Calculated properties

Q: What does RPBE//rev-vdW-DF2 give for O adatom on Ir(111) precovered with 7.8 CO per nm² (slab area 1.03 × 10⁻¹⁴ cm² per cell) (remark: the same calculation in rev-vdW-DF2 missed its lab check on clean surfaces)?
A: The formation energy referenced to gas-phase H2O and H2 is 1.25 eV and the adsorption energy difference from the bare surface (positive if weaker) is 0.40 eV.